Computed values

trigonal HoLi$_3$Sb$_2$ (P-3m1), Li interstitial
functional: r²SCAN with HSE06 band edges
remark: 4f levels left out
(0/1+) charge transition level above the VBM: 0.13 eV
donor ionization energy (0/1+): 0.01 eV